First-principles data

Task: estimate the DD-r2SCAN result for the O vacancy neighboring substitutional Sc on the Hf site (V(O)–Sc(Hf)) in monoclinic hafnium dioxide (4-fold Hf-coordinated O site, mean distance 2.20 Å, total magnetic moment 1 μB for q = 0 and 0 μB for q = -1, metastable configuration for q = 0) (remark: the host also self-traps holes; such values missed their lab check).
Answer: emission linewidth at 0 K for hole capture by the -1 charge state 0.49 eV

Q: What does harmonic transition-state theory on rev-vdW-DF2 give for the formation of Rh(CH2CHCH2)2* and CH2CHCH2* from Rh(CH2CHCH2)3* on rhodium (211) precovered with CO at an areal density of 7.3 × 10¹⁴ cm⁻² (lateral cell area: 1.78 nm²) (remark: this method missed its lab check on clean surfaces' barriers; an adsorbed state may be short-lived; may be too fast, as any rise to the separated fragments isn't counted)?
A: The log10 of the rate constant of the forward reaction in s⁻¹ at 200 °C is 12.5, the log10 of the rate constant of the forward reaction in s⁻¹ at 300 °C is 12.5 and the log10 of the rate constant of the forward reaction in s⁻¹ at 400 °C is 12.5.